Relaxed structures from a DFT study of these cases, among others:
- the reaction OH(surface) + HBr(g) → Br(surface) + H2O(g) on a rearranged form of amorphous Al2O3 with OH, after replacing 0.9 OH per nm² by Br
- the reaction OH(surface) + 1/2 Br2(g) → Br(surface) + 1/2 O2(g) + 1/2 H2(g) on a rearranged form of amorphous Al2O3 with OH, after replacing 0.9 OH per nm² by Br
- the reaction OH(surface) + HBr(g) → Br(surface) + H2O(g) on a rearranged form of amorphous Al2O3 with OH, after replacing 1.8 OH per nm² by Br
- the reaction OH(surface) + 1/2 Br2(g) → Br(surface) + 1/2 O2(g) + 1/2 H2(g) on a rearranged form of amorphous Al2O3 with OH, after replacing 1.8 OH per nm² by Br
- the reaction OH(surface) + HBr(g) → Br(surface) + H2O(g) on a rearranged form of amorphous Al2O3 with OH, after replacing 3.6 OH per nm² by Br
- the reaction OH(surface) + 1/2 Br2(g) → Br(surface) + 1/2 O2(g) + 1/2 H2(g) on a rearranged form of amorphous Al2O3 with OH, after replacing 3.6 OH per nm² by Br
- the removal of one surface atom as AlBr3(g) on a rearranged form of amorphous Al2O3 with OH, after replacing 3.6 OH per nm² by Br
- the reaction OH(surface) + HBr(g) → Br(surface) + H2O(g) on a rearranged form of amorphous Al2O3 with OH, after replacing 5.4 OH per nm² by Br

They can include metastable forms and reference structures, such as a clean host or a free molecule. Learned potentials proposed many of the starting structures, and made any amorphous part.

The surface at one coverage (Al36BrH13O60), relaxed in r2SCAN+rVV10 with the first 52 atoms held:
110
Lattice="10.3634 0 0 -0.0736 10.699 0 0 0 31" pbc="T T F"
H 0.559 4.656 2
H 9.607 0.713 2.199
H 5.632 10.403 2.731
O 0.467 5.129 2.828
O 9.748 10.666 2.761
H 9.216 6.821 3.071
O 5.081 10.394 3.52
H 5.85 3.325 3.611
H 1.074 0.032 3.696
O 8.667 6.339 3.703
O 9.895 2.857 3.856
O 7.309 9.059 3.923
O 7.394 1.112 4.008
O 5.21 2.731 4.013
O 2.407 3.369 4.13
Al 9.449 4.684 4.081
Al 1.776 5.05 4.104
O 2.843 6.349 4.106
Al 8.641 10.293 4.097
O 1.708 0.529 4.281
Al 1.059 2.227 4.485
Al 5.694 1.061 4.626
O 7.882 4.029 4.639
O 9.609 8.793 4.656
Al 8.473 2.212 4.85
Al 5.698 9.097 4.78
Al 8.071 7.672 4.858
O 3.776 9.044 5.201
Al 3.864 3.176 5.336
O 0.419 4.942 5.326
O 9.387 0.712 5.424
Al 3.141 7.388 5.432
O 4.031 1.361 5.509
O 6.329 7.542 5.528
Al 2.936 10.63 5.5
O 5.972 10.427 5.972
Al 6.879 4.149 6.114
O 0.801 2.328 6.245
O 5.134 4.168 6.174
Al 10.305 8.272 6.16
O 1.593 7.613 6.329
O 9.011 7.104 6.36
O 7.605 2.534 6.503
O 2.728 4.054 6.619
Al 0.226 0.58 6.739
O 4.096 6.629 6.674
Al 0.954 4.024 6.781
O 1.936 10.629 6.955
O 7.274 5.504 7.122
Al 5.875 6.843 7.183
O 9.971 9.604 7.252
Al 4.009 4.947 7.604
Al 5.993 10.048 7.666
Al 8.952 5.981 7.771
O 10.01 4.479 7.877
Al 8.018 1.765 8.027
Al 1.767 7.215 8.045
O 7.605 0.017 8.194
O 6.176 8.34 8.215
O 9.824 1.297 8.27
H 5.104 2.825 8.38
O 4.182 3.136 8.411
O 2.458 5.696 8.545
O 0.069 7.077 8.515
Al 2.735 10.359 8.498
O 4.535 10.529 8.611
O 5.204 5.756 8.666
Al 9.072 9.98 8.777
O 2.46 8.634 8.891
O 6.91 2.496 9.094
O 2.179 0.971 9.475
O 1.442 3.302 9.552
Al 10.234 4.347 9.671
O 8.687 5.621 9.668
O 8.572 8.466 9.661
Al 3.182 2.657 9.814
Al 0.459 1.652 9.907
Al 6.82 8.322 9.898
Al 2.33 5.345 10.286
Al 9.897 7.117 10.271
O 9.476 0.144 10.398
Al 4.95 5.645 10.407
Al 4.764 10.694 10.435
O 9.598 2.928 10.548
Al 6.184 2.722 10.622
O 6.428 9.972 10.646
O 4.671 1.743 10.694
O 3.619 4.249 10.686
O 0.65 5.617 10.684
Al 2.698 8.327 10.662
O 6.31 6.921 10.818
O 3.396 6.731 10.853
O 6.24 4.446 11.022
O 0.877 8.29 11.035
Al 7.598 5.667 11.128
H 0.483 9.151 11.242
O 3.548 9.724 11.161
Al 7.947 0.14 11.329
O 1.25 1.461 11.715
O 7.372 1.81 11.715
H 1.875 0.732 11.836
O 8.854 6.91 11.808
Al 8.766 2.85 12.074
H 8.63 7.685 12.341
O 8.359 4.539 12.445
H 0.661 1.621 12.516
H 9.066 5.047 12.865
O 9.781 2.173 13.309
Br 8.289 9.789 13.378
H 9.431 1.523 13.923

The surface at one coverage (Al36BrH13O60), relaxed in r2SCAN+rVV10 with the first 52 atoms held:
110
Lattice="10.3634 0 0 -0.0736 10.699 0 0 0 31" pbc="T T F"
H 0.559 4.656 2
H 9.607 0.713 2.199
H 5.632 10.403 2.731
O 0.467 5.129 2.828
O 9.748 10.666 2.761
H 9.216 6.821 3.071
O 5.081 10.394 3.52
H 5.85 3.325 3.611
H 1.074 0.032 3.696
O 8.667 6.339 3.703
O 9.895 2.857 3.856
O 7.309 9.059 3.923
O 7.394 1.112 4.008
O 5.21 2.731 4.013
O 2.407 3.369 4.13
Al 9.449 4.684 4.081
Al 1.776 5.05 4.104
O 2.843 6.349 4.106
Al 8.641 10.293 4.097
O 1.708 0.529 4.281
Al 1.059 2.227 4.485
Al 5.694 1.061 4.626
O 7.882 4.029 4.639
O 9.609 8.793 4.656
Al 8.473 2.212 4.85
Al 5.698 9.097 4.78
Al 8.071 7.672 4.858
O 3.776 9.044 5.201
Al 3.864 3.176 5.336
O 0.419 4.942 5.326
O 9.387 0.712 5.424
Al 3.141 7.388 5.432
O 4.031 1.361 5.509
O 6.329 7.542 5.528
Al 2.936 10.63 5.5
O 5.972 10.427 5.972
Al 6.879 4.149 6.114
O 0.801 2.328 6.245
O 5.134 4.168 6.174
Al 10.305 8.272 6.16
O 1.593 7.613 6.329
O 9.011 7.104 6.36
O 7.605 2.534 6.503
O 2.728 4.054 6.619
Al 0.226 0.58 6.739
O 4.096 6.629 6.674
Al 0.954 4.024 6.781
O 1.936 10.629 6.955
O 7.274 5.504 7.122
Al 5.875 6.843 7.183
O 9.971 9.604 7.252
Al 4.009 4.947 7.604
Al 6.005 10.048 7.676
Al 8.951 5.973 7.774
O 10.01 4.468 7.885
Al 7.991 1.775 8.042
Al 1.745 7.204 8.043
O 9.792 1.357 8.196
O 6.195 8.345 8.235
O 7.617 0.015 8.27
H 5.146 2.874 8.393
O 4.209 3.146 8.391
O 2.443 5.69 8.542
O 0.046 7.065 8.524
Al 2.73 10.342 8.517
O 4.529 10.528 8.592
O 5.201 5.758 8.668
Al 9.092 9.907 8.775
O 2.436 8.618 8.873
O 6.92 2.563 9.106
O 2.231 1.017 9.491
O 1.454 3.294 9.525
Al 0.506 1.661 9.654
Al 10.204 4.311 9.685
O 8.689 5.589 9.682
O 8.569 8.475 9.714
Al 3.228 2.659 9.795
Al 6.81 8.36 9.95
O 10.061 10.673 10.177
Al 2.327 5.328 10.279
Al 9.899 7.084 10.295
Al 4.958 5.657 10.413
Al 4.688 10.693 10.424
O 9.647 2.781 10.495
Al 6.182 2.737 10.642
Al 2.688 8.285 10.648
O 4.676 1.747 10.671
O 3.615 4.233 10.678
O 0.642 5.562 10.7
O 3.403 6.702 10.85
O 6.328 6.919 10.826
O 6.303 9.942 10.759
O 0.888 8.213 11.03
H 0.584 9.137 10.971
H 9.578 10.491 11.044
O 6.223 4.461 11.056
Al 7.602 5.641 11.147
O 3.477 9.711 11.088
O 7.288 1.838 11.782
O 8.852 6.89 11.843
Al 8.82 2.696 12.039
Al 7.149 0.086 12.158
O 8.481 4.438 12.342
H 8.637 7.716 12.292
O 8.688 10.114 12.311
H 9.202 4.955 12.725
H 9.189 10.574 13.003
O 9.714 1.858 13.241
H 10.292 2.229 13.904
Br 5.739 10.524 13.975

The surface at one coverage (Al36Br2H12O59), relaxed in r2SCAN+rVV10 with the first 52 atoms held:
109
Lattice="10.3634 0 0 -0.0736 10.699 0 0 0 31" pbc="T T F"
H 0.559 4.656 2
H 9.607 0.713 2.199
H 5.632 10.403 2.731
O 0.467 5.129 2.828
O 9.748 10.666 2.761
H 9.216 6.821 3.071
O 5.081 10.394 3.52
H 5.85 3.325 3.611
H 1.074 0.032 3.696
O 8.667 6.339 3.703
O 9.895 2.857 3.856
O 7.309 9.059 3.923
O 7.394 1.112 4.008
O 5.21 2.731 4.013
O 2.407 3.369 4.13
Al 9.449 4.684 4.081
Al 1.776 5.05 4.104
O 2.843 6.349 4.106
Al 8.641 10.293 4.097
O 1.708 0.529 4.281
Al 1.059 2.227 4.485
Al 5.694 1.061 4.626
O 7.882 4.029 4.639
O 9.609 8.793 4.656
Al 8.473 2.212 4.85
Al 5.698 9.097 4.78
Al 8.071 7.672 4.858
O 3.776 9.044 5.201
Al 3.864 3.176 5.336
O 0.419 4.942 5.326
O 9.387 0.712 5.424
Al 3.141 7.388 5.432
O 4.031 1.361 5.509
O 6.329 7.542 5.528
Al 2.936 10.63 5.5
O 5.972 10.427 5.972
Al 6.879 4.149 6.114
O 0.801 2.328 6.245
O 5.134 4.168 6.174
Al 10.305 8.272 6.16
O 1.593 7.613 6.329
O 9.011 7.104 6.36
O 7.605 2.534 6.503
O 2.728 4.054 6.619
Al 0.226 0.58 6.739
O 4.096 6.629 6.674
Al 0.954 4.024 6.781
O 1.936 10.629 6.955
O 7.274 5.504 7.122
Al 5.875 6.843 7.183
O 9.971 9.604 7.252
Al 4.009 4.947 7.604
Al 8.876 5.896 7.681
Al 5.936 10.146 7.658
O 10.057 4.549 7.888
Al 8.116 1.856 8.064
Al 1.943 7.361 8.071
O 6.365 8.45 8.165
O 9.812 1.241 8.263
O 2.339 5.764 8.445
O 7.024 0.558 8.564
O 5.301 5.872 8.563
O 4.472 10.581 8.588
Al 2.638 10.46 8.665
O 0.268 7.583 8.84
O 2.843 8.549 9.032
Al 10.034 9.269 8.956
O 8.066 3.244 9.124
O 3.744 3.985 9.197
O 2.405 1.511 9.263
O 8.739 5.956 9.51
O 0.997 10.223 9.53
Al 0.653 1.261 9.659
Al 9.644 4.181 9.696
Al 6.941 8.56 9.867
Al 5.529 0.574 9.982
O 5.538 2.328 9.961
O 8.627 9.209 10.02
Al 2.465 4.954 10.07
Al 3.685 2.474 10.158
Al 5.21 5.858 10.268
O 0.105 2.744 10.368
O 0.71 5.217 10.415
Al 10.277 6.759 10.444
Al 6.998 3.123 10.558
O 6.512 7.097 10.716
Al 2.929 7.964 10.724
O 3.567 6.308 10.795
O 6.395 9.993 10.79
O 4.131 0.903 11.139
O 6.263 4.688 11.055
Al 7.752 5.747 11.089
O 2.786 3.57 11.32
O 1.198 7.805 11.304
Al 8.081 10.595 11.295
O 9.948 0.569 11.357
O 7.796 1.685 11.415
O 8.627 4.133 11.369
H 3.642 0.154 11.521
Al 9.397 2.502 11.788
O 9.063 6.793 11.828
O 3.62 9.066 11.833
H 0.143 0.041 11.941
H 2.187 3.33 12.035
H 4.554 9.081 12.059
H 1.129 7.814 12.266
H 8.863 7.588 12.362
Br 8.267 9.506 13.386
Br 0.109 2.661 13.802

The surface at one coverage (Al36Br4H10O57), relaxed in r2SCAN+rVV10 with the first 52 atoms held:
107
Lattice="10.3634 0 0 -0.0736 10.699 0 0 0 31" pbc="T T F"
H 0.559 4.656 2
H 9.607 0.713 2.199
H 5.632 10.403 2.731
O 0.467 5.129 2.828
O 9.748 10.666 2.761
H 9.216 6.821 3.071
O 5.081 10.394 3.52
H 5.85 3.325 3.611
H 1.074 0.032 3.696
O 8.667 6.339 3.703
O 9.895 2.857 3.856
O 7.309 9.059 3.923
O 7.394 1.112 4.008
O 5.21 2.731 4.013
O 2.407 3.369 4.13
Al 9.449 4.684 4.081
Al 1.776 5.05 4.104
O 2.843 6.349 4.106
Al 8.641 10.293 4.097
O 1.708 0.529 4.281
Al 1.059 2.227 4.485
Al 5.694 1.061 4.626
O 7.882 4.029 4.639
O 9.609 8.793 4.656
Al 8.473 2.212 4.85
Al 5.698 9.097 4.78
Al 8.071 7.672 4.858
O 3.776 9.044 5.201
Al 3.864 3.176 5.336
O 0.419 4.942 5.326
O 9.387 0.712 5.424
Al 3.141 7.388 5.432
O 4.031 1.361 5.509
O 6.329 7.542 5.528
Al 2.936 10.63 5.5
O 5.972 10.427 5.972
Al 6.879 4.149 6.114
O 0.801 2.328 6.245
O 5.134 4.168 6.174
Al 10.305 8.272 6.16
O 1.593 7.613 6.329
O 9.011 7.104 6.36
O 7.605 2.534 6.503
O 2.728 4.054 6.619
Al 0.226 0.58 6.739
O 4.096 6.629 6.674
Al 0.954 4.024 6.781
O 1.936 10.629 6.955
O 7.274 5.504 7.122
Al 5.875 6.843 7.183
O 9.971 9.604 7.252
Al 4.009 4.947 7.604
Al 5.913 10.05 7.638
Al 8.901 5.913 7.665
O 9.961 4.45 7.851
Al 1.963 7.301 8.04
Al 8.089 1.833 8.053
O 9.774 1.264 8.242
O 6.408 8.416 8.225
O 6.941 0.568 8.497
O 2.293 5.686 8.453
O 5.273 5.896 8.582
O 0.314 7.475 8.693
Al 2.597 10.422 8.715
O 4.479 10.521 8.653
Al 10.091 9.155 8.91
O 2.822 8.525 8.992
O 7.785 3.093 9.232
O 3.79 3.972 9.178
O 8.763 5.908 9.444
O 2.43 1.396 9.523
O 0.942 10.216 9.493
Al 9.277 4.151 9.623
Al 0.479 1.228 9.787
Al 5.735 0.434 9.879
Al 7.108 8.411 9.956
O 8.863 8.582 10.001
Al 3.605 2.55 10.13
Al 2.511 5.013 10.091
O 0.047 2.915 10.256
Al 5.243 5.919 10.303
Al 9.961 6.962 10.383
O 5.278 2 10.462
O 0.786 5.463 10.649
Al 2.8 8.005 10.706
O 6.739 10.01 10.734
Al 6.832 3.079 10.8
O 3.545 6.39 10.774
O 6.515 7.042 10.85
O 6.047 4.609 11.134
O 9.735 0.729 11.166
O 1.066 7.956 11.239
O 2.743 3.612 11.308
O 8.493 4.125 11.372
H 0.613 5.149 11.552
Al 8.16 0.101 11.686
Al 9.369 2.511 11.737
H 0.807 8.753 11.723
O 7.62 1.804 11.801
Al 7.498 5.649 11.827
O 9.047 6.66 11.928
Br 3.764 9.716 11.913
H 2.128 3.36 12.02
H 9.006 7.343 12.615
Br 0.351 2.937 13.567
Br 8.375 9.542 13.566
Br 6.881 5.707 14.038

The surface at one coverage (Al36Br6H8O55), relaxed in r2SCAN+rVV10 with the first 52 atoms held:
105
Lattice="10.3634 0 0 -0.0736 10.699 0 0 0 31" pbc="T T F"
H 0.559 4.656 2
H 9.607 0.713 2.199
H 5.632 10.403 2.731
O 0.467 5.129 2.828
O 9.748 10.666 2.761
H 9.216 6.821 3.071
O 5.081 10.394 3.52
H 5.85 3.325 3.611
H 1.074 0.032 3.696
O 8.667 6.339 3.703
O 9.895 2.857 3.856
O 7.309 9.059 3.923
O 7.394 1.112 4.008
O 5.21 2.731 4.013
O 2.407 3.369 4.13
Al 9.449 4.684 4.081
Al 1.776 5.05 4.104
O 2.843 6.349 4.106
Al 8.641 10.293 4.097
O 1.708 0.529 4.281
Al 1.059 2.227 4.485
Al 5.694 1.061 4.626
O 7.882 4.029 4.639
O 9.609 8.793 4.656
Al 8.473 2.212 4.85
Al 5.698 9.097 4.78
Al 8.071 7.672 4.858
O 3.776 9.044 5.201
Al 3.864 3.176 5.336
O 0.419 4.942 5.326
O 9.387 0.712 5.424
Al 3.141 7.388 5.432
O 4.031 1.361 5.509
O 6.329 7.542 5.528
Al 2.936 10.63 5.5
O 5.972 10.427 5.972
Al 6.879 4.149 6.114
O 0.801 2.328 6.245
O 5.134 4.168 6.174
Al 10.305 8.272 6.16
O 1.593 7.613 6.329
O 9.011 7.104 6.36
O 7.605 2.534 6.503
O 2.728 4.054 6.619
Al 0.226 0.58 6.739
O 4.096 6.629 6.674
Al 0.954 4.024 6.781
O 1.936 10.629 6.955
O 7.274 5.504 7.122
Al 5.875 6.843 7.183
O 9.971 9.604 7.252
Al 4.009 4.947 7.604
Al 5.943 10.041 7.628
Al 8.897 5.885 7.691
O 10 4.426 7.888
Al 1.953 7.336 8.028
Al 8.128 1.881 8.071
O 9.838 1.333 8.239
O 6.361 8.408 8.231
O 2.347 5.736 8.379
O 7.022 0.537 8.494
O 5.267 5.839 8.576
O 4.506 10.546 8.634
O 0.312 7.482 8.676
Al 2.62 10.418 8.704
Al 10.065 9.149 8.928
O 2.786 8.573 8.994
O 7.894 3.135 9.248
O 3.644 4.008 9.32
O 2.47 1.454 9.413
O 8.692 5.891 9.45
O 0.887 10.281 9.549
Al 0.641 1.325 9.641
Al 5.793 0.449 9.826
Al 9.467 4.205 9.786
O 8.796 8.56 9.912
Al 2.341 5.103 10.039
Al 7.073 8.416 9.97
Al 3.666 2.527 10.186
Al 5.163 5.895 10.298
Al 9.989 6.827 10.349
O 5.366 2.027 10.37
O 0.605 5.224 10.389
O 10.252 2.575 10.587
Al 6.898 3.127 10.746
Al 2.753 8.034 10.716
O 3.463 6.408 10.753
O 6.421 7.055 10.84
O 6.601 9.984 10.823
O 6.032 4.611 11.109
O 1.036 7.815 11.203
O 8.452 4.171 11.44
O 7.686 1.782 11.735
Al 7.433 5.724 11.791
H 0.682 8.533 11.759
O 8.979 6.74 11.875
Br 3.532 9.824 11.903
Al 9.239 2.692 12.08
Al 7.497 0.087 12.237
Br 2.766 3.354 12.155
Br 9.715 10.332 12.518
H 9.333 6.785 12.768
Br 6.855 5.825 14.014
Br 9.995 2.924 14.171
Br 6.331 10.464 14.162
